DFT results

Compound & Symmetry & System & Theory & Remark & Heat of formation [eV atom⁻¹] & observed \\
\hline
TiVO4 & Pmn21 & - & PBEsol & - & -2.79 & - \\
CSi$_2$N$_4$ & P2$_1$/m, no. 11 & - & PBE & doubtful: it includes the strain energy of another functional's geometry & -0.40 & - \\
Cu$_4$S$_3$Se & P3m1, no. 156 & - & PBE+D3(BJ) & doubtful: it includes the strain energy of another functional's geometry & -0.16 & - \\
Pb2TiSnO6 & P4mm & - & WC & doubtful: it includes the strain energy of another functional's geometry & -1.89 & - \\
BVCSn & R3m & - & LDA & - & 0.28 & - \\
Ti$_3$ZrSi$_4$ & Pmc2$_1$, no. 26 & Pmc21 ordering, 40% unlike pairs & SevenNet-l3i5 (machine-learned potential) & - & -0.81 & - \\
Ni$_3$PtCo$_3$W & P$\bar{4}$m2, no. 115 & - & TPSS & doubtful: it includes the strain energy of another functional's geometry & -0.03 & - \\
Cu$_2$OS & P2$_1$/m, no. 11 & - & PBEsol & - & -0.31 & - \\
Ti$_2$CuYO$_6$ & Pmn2$_1$, no. 31 & - & SevenNet-0 (machine-learned potential) & - & -2.76 & - \\
MnP-type nickel monosilicide & - & - & PBE & doubtful: it includes the strain energy of another functional's geometry & -0.49 & formation enthalpy = -20.6 kcal/mol (298 K) \\
CaRbBr$_2$I & Pmma, no. 51 & - & AM05 & - & -2.09 & - \\
Sn$_3$SiC$_2$ & P3m1, no. 156 & - & r2SCAN+rVV10 & - & 0.46 & - \\